Computed values

When SrCaSi (Pnma) (temperature: 900, doping: 20) is calculated with r²SCAN's bands with HSE06's correction to the gap (with spin-orbit coupling), the calculated band gap with SOC (negative for band overlap) is 0.85 eV.
We ran r²SCAN's bands with HSE06's correction to the gap (with spin-orbit coupling) on Tl2ThTe3 (C2/m) (temperature: 300, doping: 20) and found that its calculated band gap with SOC (negative for band overlap) is 1.56 eV.